First-principles data

With SCAN+rVV10, we obtain for Ru3Al2Si in Cmmm (+3% biaxial strain in the (100) plane) a cell volume per atom of 13.1 A^3/atom.
With PET-OMAD-S (machine-learned potential), we obtain for AlGa2As2P in P3m1 a C44 of 31.18 GPa, a Hill-averaged Poisson ratio of 0.268, a theoretical Vickers hardness (H_v, empirical model) of 5.725 GPa, an isotropic aggregate V_P of 5.219 km/s, a polycrystalline shear wave velocity of 2.939 km/s and a Debye temperature from elastic wave velocities of 348.0 K.
With r²SCAN+SOC, we obtain for the Ta-Ti-Mo compound Ta2TiMo5 in I4/mmm a cell volume per atom of 16.1 A^3/atom.
Calculations on ZrGeW2Si2 in Amm2 with DFT (PBEsol) yield a cell volume per atom of 15.4 A^3/atom.
Calculations on Ag3P11 (silver phosphide) in Cm (-4.5% biaxial strain parallel to (001), zero out-of-plane strain) with mTASK yield a harmonic average of the effective mass of holes over crystal directions of 0.296 m0.
Calculations on CsK5As2 (cesium potassium arsenide) in P3m1 with DFT (r2SCAN) yield a heat of formation of -0.45 eV per atom.
With r²SCAN+D3(BJ), we obtain for C4H12Cl2PtS2 in P2_1/c (under 1.5 GPa pressure) a calculated bandgap of 2.88 eV.
With hybrid DFT (HSE06), we obtain for the Co-Ga-Al compound Co6GaAl5 in Cmmm a cell volume per atom of 11.1 A^3/atom.
With DFT (PBEsol), we obtain for the Fe-Mn-Ni compound FeMnNi3 in Cmcm a magnetic moment of 1.62 μ_B/atom.
With DFT (r2SCAN), we obtain for Mg3S2Se in P-4m2 (remark: doubtful) a harmonic average of the effective mass of holes over crystal directions of 1.157 m0.
Calculations on Ga8P7As in Fmm2 with mBJ yield a harmonic average of the effective mass of holes over crystal directions of 0.279 m0.
With hybrid DFT (HSE06), we obtain for CdHg3Zn4Se8 (cadmium mercury zinc selenide) in P3m1 (using the CdHg3Zn4S8 cell parameters) a calculated bandgap of 0.94 eV.
With PET-MAD-S 1.6+D3(BJ) (machine-learned potential), we obtain for Sc2Si4O11 in P-1 (under 1.5 GPa pressure) a cell volume per atom of 13.9 A^3/atom.
Calculations on MgHF in Pmn2_1 with WC yield a cell volume per atom of 10.6 A^3/atom.
Calculations on CaSrNI in P-6m2 with PET-OMat-S (machine-learned potential) yield a heat of formation of -1.20 eV per atom.
Calculations on Y2CoAgO6 (yttrium cobalt silver oxide) in R-3 with PET-OMat-S (machine-learned potential) yield a lowest optical phonon frequency at Γ (imaginary shown as negative) of 140.3 cm-1.